Simulation summary

When NH2 on the bare nickel (100) surface (molecularly adsorbed at 1.04 per nm²) is calculated with RPBE, the shortest N(adsorbate)-Ni(surface) bond length is 1.93 Å.